First-principles data

* hydroxylated ZnO (wurtzite) (0001), 5.6 bridging OH/nm^2, reaction OH* + EtSH → SEt* + H2O (surface group's replacement), 1.08 nm² cell: ωB97M-V//r²SCAN+rVV10 (remark: not checked against measurements; the polar slab has an unscreened field; the product isn't quite the equation's) energy change on going from the separated reactants to the separated products -0.66 eV, ΔE_rxn from the separated reactants to the adsorbed products, prior to desorption -1.64 eV, desorption energy of the gas-phase product 0.98 eV
* CH₂OH* dissociation to CHOH* + H* at the (111) surface of rhodium: RPBE//rev-vdW-DF2 (remark: not checked against measurements) reaction energy E_rxn, non-interacting separate adsorbates -0.21 eV
* CNH₂* dissociation to CNH* + H* at the (321) surface of molybdenum: r²SCAN+rVV10//rev-vdW-DF2 (remark: not checked against measurements) reaction energy E_rxn, non-interacting separate adsorbates -0.82 eV
* SiCl₂I₂* → SiCl₂I* + I* step on ruthenium/silicon-terminated CsCl-type RuSi(110): rev-vdW-DF2 (remark: not checked against measurements) reaction energy E_rxn, non-interacting separate adsorbates -1.82 eV
* a-HfO₂ slab with 6.7 surface OH per nm², reaction HfCl4 → HfCl3* + Cl* at a full inhibitor layer of acetic acid (bound by AcOH + OH* → C2H3O2* + H2O; 6.7 per nm²), less one molecule per cell,, 1.19 nm² cell: rev-vdW-DF2//r²SCAN+rVV10 (remark: not checked against measurements; one patch of a glass that a learned potential made) ΔE_r for forming the adsorbed products from the non-interacting reactants -0.23 eV
* Ru(PF₂)(PF₃)₂* → Ru(PF₃)₂* + PF₂* on Ru(0001): optB88-vdW//rev-vdW-DF2 (remark: this method puts whole depositions too far uphill) reaction energy E_rxn, non-interacting separate adsorbates 0.30 eV
* reaction Si2Cl6* → 2 SiCl3* on Ni-terminated δ-Ni2Si(100) (axes b < a < c): optB88-vdW//rev-vdW-DF2 (remark: not checked against measurements) reaction energy E_rxn, non-interacting separate adsorbates -1.97 eV
* Si₃₀C₁₀O₅₅H₃₀ model of organosilicate glass (SiCOH) with a methyl-to-silicon ratio of 1:3, reaction Si-O + H2O → Si-OH + H-O of one molecule with one Si-O bond, mean over 3 typical bonds: r²SCAN on r²SCAN+rVV10 geometries (remark: the same calculation in r2SCAN+rVV10 missed its lab check on reaction energies; the glass is a bond-switching model) energy of the product minus that of the free molecule plus the empty glass 0.44 eV
* clean TiN(100), etch step *Ti + *NH2 + HCl(g) → *Ti-Cl + NH3(g) (HCl turning NH2 into NH3; once the site has reacted with 2 HCl), 1.16 nm² cell: RPBE//r²SCAN+rVV10 (remark: not checked against measurements) energy change of reaction, separated reactants to products after desorption -1.11 eV, E_rxn at the best site found, isolated reactants to isolated products -1.41 eV
* Si(111), with one H on each top Si atom, etch step H(g) → H (on the site's own Si), with the surface's Si-Si (the named bond) parted, which frees SiH2(OH)2 (the first reaction of H• near the Si-Si back bond of (*Si)SiH(OH)2), 1.15 nm² cell: RPBE//r²SCAN+rVV10 (remark: not checked against measurements; its electronic state is in doubt) reaction energy referenced to the separated reactants -1.26 eV
* RhH(PF₃)₄* ⟶ Rh(PF₃)₄* + H* at the Si-terminated (011) facet of RhSi (MnP structure type, lattice constants b < a < c): r²SCAN+rVV10//rev-vdW-DF2 (remark: this method puts whole depositions too far uphill) reaction energy E_rxn, non-interacting separate adsorbates -1.16 eV
* a-SiO₂ slab with 4.1 surface OH per nm², reaction O-H* + Hf(NMe2)4 → O-Hf(NMe2)3* + HNMe2 (Hf(NMe2)4 = tetrakis(dimethylamido)hafnium) at a full inhibitor layer of (3-aminopropyl)triethoxysilane (bound by APTES + H* → SiC7H18NO2* + C2H6O; 1.4 per nm²), less one molecule per cell,, 1.45 nm² cell: rev-vdW-DF2//r²SCAN+rVV10 (remark: not checked against measurements; one patch of a glass that a learned potential made; the slab has a lower form) ΔE_r for forming the adsorbed products from the non-interacting reactants -1.96 eV, ΔE_r for non-interacting reactants going to non-interacting products -1.65 eV